Calculated properties

## gas-phase ion-pair formation e⁻ + tBuI → CH3CICH3⁺ + CH3⁻ + e⁻, parent molecule: tert-butyl iodide
CCSD(T)//ωB97X-D3(BJ) results
remark: not checked against measurements
thermochemical threshold energy at 0 K: 10.81 eV

## amorphous In-Zn-O with In:Zn = 1:1, metal with a share of the trapped electrons at interstitial H (charge -1; with two electrons trapped on metals)
LAK on r2SCAN geometries results
remark: such values missed their lab check, which had only other elements; a learned potential made the glass; most sites may ionize in a larger cell; some sites aren't minima in HSE06; most sites include a lasting rearrangement of the glass; most sites are probably less stable than at charge +1
size of the quadrupole coupling C_Q of ¹¹⁵In (mean over the 5 sites where it's bonded to 5 O): 216 MHz

## amorphous In-Ga-Zn oxide (In:Ga:Zn = 3:1:1), In atom (bonded to 5 O; 3.88 Å from the defect) at interstitial H (charge +1; as a hydroxyl; nearest metals Ga at 2.6 Å, In at 2.6 Å, In at 2.6 Å, In at 3.0 Å and Zn at 3.2 Å)
LAK on r2SCAN geometries results
remark: such values missed their lab check, which had only other elements; a learned potential made the glass
quadrupole coupling C_Q of ¹¹⁵In: 146 MHz

## bixbyite indium oxide (Ia-3, no. 206), (C_O + Zn_In) complex, charge +3, C1 symmetry, local vibrational mode: the 3rd highest of 3, mainly a stretch of Zn-C
RPBE at r2SCAN's lattice results
remark: its lab check passed, but had no case like this
harmonic wavenumber: 747 cm-1

## gas-phase dissociative ionization e⁻ + YCl2(OMe) → YCl2⁺ + OCH3 + 2 e⁻
ωB97M-V//ωB97X-D3(BJ) results
remark: not checked against measurements
thermochemical threshold energy at 0 K: 11.62 eV

## θ-CuAl2 (101)[010] STGB containing Ni substituted for Cu, solute coverage of 4.34 nm⁻²
r2SCAN results
remark: a lower structure of the clean boundary exists
shortest Ni-Al distance: 2.33 Å
shortest Ni-Cu distance: 2.41 Å
Bader charge of the Ni solute: -2.95 e
expansion normal to the boundary, relative to the clean one: -0.03 Å

## β-Si3N4(0001) with 6.0 NH2 and 6.0 NH per nm², reaction N-H* + Hf(NEt2)4 → N-Hf(NEt2)3* + HNEt2 (first ligand exchange), 1.50 nm² cell
r2SCAN+rVV10 results
Bader charge of the reacting H atom at the transition state: 0.47 e
Bader charge of the reacting Hf atom at the transition state: 2.45 e

## IrO(EtCp) adsorbed on Ir(211)
optB88-vdW//rev-vdW-DF2 results
remark: the same calculation in rev-vdW-DF2 missed its lab check
formation energy (against Ir(s), CH4(g), H2O(g) and H2(g)): 5.29 eV

## the gas-phase ion-pair formation e⁻ + SnCl3(OiPr) → SnCl3⁻ + OiPr⁺ (rearranged) + e⁻
r2SCAN-D4//ωB97X-D3(BJ) results
remark: not checked against measurements
thermochemical threshold energy at 0 K: 4.63 eV

## Pca2₁ HfO2, in-plane cell vectors of the polar phase's (011) plane scaled by 0% biaxial strain, own orientation of lowest energy
LDA results
remark: not checked against measurements
shortest edge of the pseudocubic cell: 4.977 Å
middle edge of the pseudocubic cell: 4.997 Å
longest edge of the pseudocubic cell: 5.182 Å

## amorphous oxide with a metal composition of In:Ga:Zn = 2:1:2, Zn atom (bonded to 5 O at 1.93 to 2.29 Å), quenched, defect-free, sample ID 4
LAK on r2SCAN geometries results
remark: such values missed their lab check; a learned potential made the glass
quadrupole coupling C_Q of ⁶⁷Zn: 20.6 MHz

## Si3N4/GaN system (polar GaN orientations), N atom (bonded to 2 Si at 1.72 to 1.73 Å and 1 Ga at 1.95 Å; 1.3 Å into the amorphous Si3N4 from the interface at the Ga face (0001) of GaN) in a stack
HSE06 ΔSCF results
remark: atoms' shifts narrowly missed their lab check; one small model of the interface; includes this model's interface dipole
core-level N 1s binding-energy shift (relative to the mean line inside the GaN): -0.26 eV

## amorphous AlN, reaction Al-N + H2O → Al-OH + H-N of one molecule with one Al-N bond, mean over 2 typical bonds
PBE0-D3(BJ) on r2SCAN+rVV10 geometries results
remark: the same calculation in r2SCAN+rVV10 missed its lab check on reaction energies; a learned potential made the glass; the search is unsure in glasses with a metal; many such bonds gave no path; at some sites the attacked bond doesn't fully break
reaction energy (from the free gas and the empty glass, negative if favourable): 0.82 eV

## AlH(hfac) adsorbed on Ru(0001), hfac: hexafluoroacetylacetonate
rev-vdW-DF2 results
net Bader charge on the adsorbate: -0.32 e
work function change on adsorption (one adsorbate per 1.59 nm²): -0.10 eV
highest harmonic wavenumber of the adsorbate: 3050 cm-1

## aqueous conversion of [Cd(CH2N5)(H2O)5]⁺ (distorted octahedral, singlet, ligand bound by 1 ring N) to [Cd(CH2N5)(H2O)5]⁺ (octahedral, singlet, ligand bound by 1 ring N), ligand, in any protonation state: 5-aminotetrazolate
r2SCAN-D4/SMD//B3LYP-D4 with no outer waters results
remark: not checked against measurements
standard Gibbs energy change at 25 °C: -4.0 kJ/mol

## uncovered W(110) vs. NH2/NH-terminated amorphous Si3N4 (4.3 and 4.3 per nm² respectively), initial uptake of tetrakis(dimethylamido)hafnium after the inhibitor isopropanol (100 Pa; a full layer wherever it stays), p_precursor = 10 Pa
transition-state theory on optB88-vdW//r2SCAN+rVV10 (no better than guessing on published processes) results
remark: r2SCAN+rVV10 missed its lab check on sticking probabilities; first steps on ideal surfaces, not a film's selectivity; one patch of a glass that a learned potential made; the slab has a lower form; this approach missed its lab check on selectivity; uptake on Si3N4 is rough; uptake on W(110) may be too low
log10 of the uptake rate on W(110) over that on Si3N4 (150 °C): -18.3
log10 of the uptake rate on W(110) over that on Si3N4 (250 °C): -15.2
log10 of the uptake rate on W(110) over that on Si3N4 (350 °C): -12.7

## non-crystalline InGaZnO4 formed by cooling at 270 kelvin per picosecond, Ga atom (neighbours O at 1.84, 1.86, 1.87 and 1.88 Å; nearest metal Zn at 2.97 Å; 4.47 Å from the defect) at an O vacancy (charge +1; the missing O was bonded to 1 Ga and 2 Zn; nearest metals Ga at 1.6 Å, Zn at 2.0 Å, Zn at 2.4 Å, Ga at 2.7 Å and Ga at 2.7 Å)
HSE06 on r2SCAN geometries results
remark: a learned potential made the glass; this form is never the stable one in HSE06
net s spin on the atom (in its PAW sphere): 0.004 electrons
net p spin on the atom (in its PAW sphere): 0.004 electrons
net d spin on the atom (in its PAW sphere): 0.001 electrons

## clean Si(001)-2×1, with its top layer of Ge, reaction GaCH3(g) → GaCH3* (adsorption of a growth species), 2.36 nm² supercell
r2SCAN+rVV10 results
remark: not checked against measurements
adsorption energy (negative if bound): -2.30 eV

## Si (Fd-3m), cleavage through a sheet of interstitial Cu in the (111) plane, 1.95 Cu per nm² or 1 per 4 primitive cells of the plane, neutral cell, cut between atomic planes 2.36 Å apart
r2SCAN results
remark: on a k-mesh that may miss the band edges
theoretical band gap (at a rigid opening of 2.2 Å): 0.00 eV

## benzotriazole adsorbed on amorphous SiO2 with 4.1 F per nm², not dissociated, surface concentration 0.69E14 cm-2
r2SCAN+rVV10 results
remark: one small patch, and a learned potential made the glass; the surface is metastable, as it has a lower form
shortest nonbonded distance from adsorbate N to surface Si: 2.88 Å
largest change in N-N bond length on adsorption: -0.011 Å

## reaction Ti(N(CH3)2)4* → Ti(CH3NCH2)(N(CH3)2)3* + H* on Al-terminated Al3Ti(110)
optB88-vdW//rev-vdW-DF2 results
remark: the same calculation in rev-vdW-DF2 missed its lab check; the barrier may be too low, as DFT didn't follow the whole path
activation barrier from the adsorbed reactant: 1.32 eV
energy of the transition state relative to the gas-phase reactant: -0.34 eV

## gaseous CdF2, name: cadmium difluoride
ωB97M-V//ωB97X-D3(BJ) results
vertical ionization energy: 13.10 eV

## the gas-phase reaction GaMe3(PMe3) → GaMe3 + PMe3
ωB97M(2)//PBE0-D3(BJ) results
remark: this method missed its lab check
bond dissociation enthalpy at 298 K: 72.1 kJ/mol

## aqueous equilibrium [Sc(H2O)7]³⁺ ⇌ [Sc(OH)(H2O)5]²⁺ + H2O + H⁺
r2SCAN-D4/SMD//B3LYP-D4 with no outer waters and a literature proton hydration energy results
remark: the same calculation in ωB97M-V/SMD missed its lab check; the method's mean absolute error on like measurements is 4.0 log units
pKa at 25 °C: -1.5